r²SCAN+rVV10 gives C₆H₇Cl₂N (P1̄) an electron DOS mass mde of 6.2 m₀, a NC (300 K) of 3.9e+20 cm^-3, a ΔE to next CB of 0.21 eV, a hole effective mass of 9.5 m₀, a hole density-of-states effective mass of 13 m₀ and a valence band effective density of states Nv at 300 K of 1.1e+21 cm^-3.
r²SCAN+U gives YMnCrO₆ (P3̄1c) an electron DOS mass mde of 6.9 m₀, a NC (300 K) of 4.6e+20 cm^-3, a separation between the lowest conduction band and the next one of the same spin of 0.00 eV, an energy of the opposite-spin conduction band minimum above the CBM of 1.28 eV, a hole effective mass of 5.0 m₀ and a hole density-of-states effective mass of 8.7 m₀.
r²SCAN+U+rVV10 gives TlFeBr₃ (Pnma) an electron DOS mass mde of 3.0 m₀, a NC (300 K) of 1.3e+20 cm^-3, a separation between the lowest conduction band and the next one of the same spin of 0.00 eV, a hole effective mass of 1.3 m₀, a hole density-of-states effective mass of 1.6 m₀ and a valence band effective density of states Nv at 300 K of 5.2e+19 cm^-3.
r²SCAN+rVV10 predicts that C12H16F6O6 (P21212) has an electron DOS mass mde of 14 m₀, a NC (300 K) of 1.3e+21 cm^-3, a ΔE to next CB of 0.00 eV, a hole effective mass of 27 m₀, a hole density-of-states effective mass of 16 m₀ and a valence band effective density of states Nv at 300 K of 1.6e+21 cm^-3.
r²SCAN+rVV10 gives CdMoTeO6 (P-421m) an electron DOS mass mde of 5.5 m₀, a NC (300 K) of 3.3e+20 cm^-3, a ΔE to next CB of 0.00 eV, a hole effective mass of 3.8 m₀, a hole density-of-states effective mass of 13 m₀ and a valence band effective density of states Nv at 300 K of 1.2e+21 cm^-3.
r2SCAN gives Na₂SnSi₂O₇ (P1̄) an electron DOS mass mde of 0.46 m₀, a NC (300 K) of 7.8e+18 cm^-3, a ΔE to next CB of 1.63 eV, a hole effective mass of 3.5 m₀, a hole density-of-states effective mass of 5.0 m₀ and a valence band effective density of states Nv at 300 K of 2.8e+20 cm^-3.
r2SCAN predicts that Zr2Ni2AlBi (I-42d) has an electron DOS mass mde of 1.1 m₀, a NC (300 K) of 2.7e+19 cm^-3, a ΔE to next CB of 0.00 eV, a hole effective mass of 2.1 m₀, a hole density-of-states effective mass of 7.2 m₀ and a valence band effective density of states Nv at 300 K of 4.8e+20 cm^-3.
r2SCAN predicts that SrMnHfN₃ (P2₁/m) has an electron DOS mass mde of 1.7 m₀, a NC (300 K) of 5.8e+19 cm^-3, a separation between the lowest conduction band and the next one of the same spin of 0.56 eV, a hole effective mass of 0.86 m₀, a hole density-of-states effective mass of 1.7 m₀ and a valence band effective density of states Nv at 300 K of 5.6e+19 cm^-3.
r²SCAN+rVV10 predicts that Tl2Mg(CO3)2 (R-3) has an electron DOS mass mde of 3.2 m₀, a NC (300 K) of 1.4e+20 cm^-3, a ΔE to next CB of 1.49 eV, a hole effective mass of 3.7 m₀, a hole density-of-states effective mass of 4.9 m₀ and a valence band effective density of states Nv at 300 K of 2.7e+20 cm^-3.
r²SCAN+rVV10 predicts that Cs₃TlCe₂Se₆ (C2/m) has an electron DOS mass mde of 25 m₀, a NC (300 K) of 3.1e+21 cm^-3, a ΔE to next CB of 0.00 eV, a hole effective mass of 2.9 m₀, a hole density-of-states effective mass of 4.2 m₀ and a valence band effective density of states Nv at 300 K of 2.2e+20 cm^-3.
r²SCAN+rVV10 predicts that C₁₈H₂₄N₂O₁₀S₂ (P1̄) has an electron DOS mass mde of 5.2 m₀, a NC (300 K) of 3e+20 cm^-3, a ΔE to next CB of 0.84 eV, a hole effective mass of 11 m₀, a hole density-of-states effective mass of 7.5 m₀ and a valence band effective density of states Nv at 300 K of 5.1e+20 cm^-3.
r2SCAN gives KAlTiO4 (P31c) an electron DOS mass mde of 0.87 m₀, a NC (300 K) of 2e+19 cm^-3, a ΔE to next CB of 0.16 eV, a hole effective mass of 3.0 m₀, a hole density-of-states effective mass of 6.6 m₀ and a valence band effective density of states Nv at 300 K of 4.2e+20 cm^-3.
r²SCAN+rVV10 predicts that Na₂PbPuCl₈ (P2/m) has an electron DOS mass mde of 11 m₀, a NC (300 K) of 9.7e+20 cm^-3, a separation between the lowest conduction band and the next one of the same spin of 0.22 eV, an energy of the opposite-spin conduction band minimum above the CBM of 1.06 eV, a hole effective mass of 1.0 m₀ and a hole density-of-states effective mass of 3.5 m₀.
r²SCAN+rVV10 predicts that NbIBrCl₂ (Immm) has an electron DOS mass mde of 3.0 m₀, a NC (300 K) of 1.3e+20 cm^-3, a ΔE to next CB of 0.22 eV, a hole effective mass of 15 m₀, a hole density-of-states effective mass of 19 m₀ and a valence band effective density of states Nv at 300 K of 2e+21 cm^-3.
r²SCAN+rVV10 predicts that Ca2InCl5 (Cmcm) has an electron DOS mass mde of 1.9 m₀, a NC (300 K) of 6.8e+19 cm^-3, a ΔE to next CB of 0.00 eV, a hole effective mass of 2.1 m₀, a hole density-of-states effective mass of 6.9 m₀ and a valence band effective density of states Nv at 300 K of 4.5e+20 cm^-3.
r²SCAN+rVV10 predicts that C₁₆H₁₁N₄O₃Re (P1̄) has an electron DOS mass mde of 9.6 m₀, a NC (300 K) of 7.5e+20 cm^-3, a ΔE to next CB of 0.07 eV, a hole effective mass of 36 m₀, a hole density-of-states effective mass of 13 m₀ and a valence band effective density of states Nv at 300 K of 1.2e+21 cm^-3.
r²SCAN+rVV10 gives Sr2SbH (P4/nmm) an electron DOS mass mde of 0.85 m₀, a NC (300 K) of 2e+19 cm^-3, a ΔE to next CB of 0.00 eV, a hole effective mass of 0.69 m₀, a hole density-of-states effective mass of 2.1 m₀ and a valence band effective density of states Nv at 300 K of 7.4e+19 cm^-3.
r2SCAN gives Ba₂ThP₂N₆ (R3̄m) an electron DOS mass mde of 0.86 m₀, a NC (300 K) of 2e+19 cm^-3, a ΔE to next CB of 0.03 eV, a hole effective mass of 0.92 m₀, a hole density-of-states effective mass of 1.1 m₀ and a valence band effective density of states Nv at 300 K of 2.9e+19 cm^-3.
r2SCAN predicts that RbCdZrF7 (Cmcm) has an electron DOS mass mde of 0.63 m₀, a NC (300 K) of 1.2e+19 cm^-3, a ΔE to next CB of 0.57 eV, a hole effective mass of 22 m₀, a hole density-of-states effective mass of 18 m₀ and a valence band effective density of states Nv at 300 K of 1.9e+21 cm^-3.
r2SCAN gives Sr₃Ir₂O₉ (R3̄c) an electron DOS mass mde of 15 m₀, a NC (300 K) of 1.5e+21 cm^-3, a separation between the lowest conduction band and the next one of the same spin of 0.00 eV, a hole effective mass of 3.6 m₀, a hole density-of-states effective mass of 11 m₀ and a valence band effective density of states Nv at 300 K of 9e+20 cm^-3.
r2SCAN gives Ba3Ga3TaSi2O14 (P321) an electron DOS mass mde of 0.72 m₀, a NC (300 K) of 1.5e+19 cm^-3, a ΔE to next CB of 0.81 eV, a hole effective mass of 5.4 m₀, a hole density-of-states effective mass of 8.1 m₀ and a valence band effective density of states Nv at 300 K of 5.8e+20 cm^-3.
r2SCAN predicts that Sr2VO3(PO4) (Cm) has an electron DOS mass mde of 16 m₀, a NC (300 K) of 1.6e+21 cm^-3, a ΔE to next CB of 0.00 eV, a hole effective mass of 9.1 m₀, a hole density-of-states effective mass of 7.7 m₀ and a valence band effective density of states Nv at 300 K of 5.4e+20 cm^-3.
r²SCAN+U predicts that Li₄MnRhO₆ (C2) has an electron DOS mass mde of 5.3 m₀, a NC (300 K) of 3.1e+20 cm^-3, a separation between the lowest conduction band and the next one of the same spin of 1.62 eV, a hole effective mass of 3.5 m₀, a hole density-of-states effective mass of 3.2 m₀ and a valence band effective density of states Nv at 300 K of 1.5e+20 cm^-3.
r²SCAN+rVV10 predicts that C₁₂H₂₂N₄O₂ (Fdd2) has an electron DOS mass mde of 10 m₀, a NC (300 K) of 8.1e+20 cm^-3, a ΔE to next CB of 0.00 eV, a hole effective mass of 5.8 m₀, a hole density-of-states effective mass of 9.1 m₀ and a valence band effective density of states Nv at 300 K of 6.9e+20 cm^-3.